Calculations on Sc2In2AlGa2N7 (Cm) with r2SCAN (remark: doubtful: the cell and its end members may not have kept one structure) yield a mixing energy relative to Sc2In2Ga3N7 and Sc2In2Al3N7 in the Cm structure of 2.069 meV per atom.